According to DFT (r2SCAN), IrTi5 (space group #123) (remark: without LO-TO splitting) has a highest zone-center phonon of 316 cm-1. According to r2SCAN+D3(BJ)-ATM, MgO6Sr5 (space group #12) (biaxial ε_∥ = +3%, (100) plane) (remark: without LO-TO splitting) has a highest zone-center phonon of 450 cm-1. According to DFT (PBEsol), LN-type O3TiZn (+1.6% [1-100] uniaxial strain) (remark: without LO-TO splitting) has a highest zone-center phonon of 762 cm-1. At the MACE-MPA-0 (machine-learned potential) level, Ba2In2O5 (space group #46) (remark: without LO-TO splitting) shows a highest zone-center phonon of 577 cm-1.